{"formula": "MeSH adsorbed on Ir(111), with a quarter layer of O in fcc hollows (2×2)", "case": "coverage 0.98 per nm², intact", "xc": "r2SCAN+rVV10", "shortest S_ads–Ir_surf bond distance [Å]": 2.32, "largest change in S-H bond length on adsorption [Å]": 0.010, "largest change in C-H bond length on adsorption [Å]": 0.003, "largest change in S-C bond length on adsorption [Å]": 0.002}